Computed values

When a (100) slab of Ba2Pd3AuSb4 (space group P-4m2) (top layer BaPdAuSb2, then BaPd2Sb2 and, on the other side, top layer BaPd2Sb2, then BaPdAuSb2) is calculated with r²SCAN+rVV10, the mean surface energy is 0.84 J/m² and the mean tensile surface stress averaged over directions is 1.6 N/m. We ran r2SCAN on a (100) slab of EuPd2Sb2 (space group P4/nmm) (top layer EuPd2Sb2, then EuPd2Sb2) and found that its surface energy is 0.7 J/m2. We ran r²SCAN with HSE06 band edges on O on F's site in BaSnF6 (space group R-3) (in the growth that favours it most) and found that its formation energy with Fermi level in mid gap is 1.95 eV. When a (001) slab of MnCoGa (space group I4mm) (top layer Ga, then Co) is calculated with r2SCAN, the work function is 4.1 eV.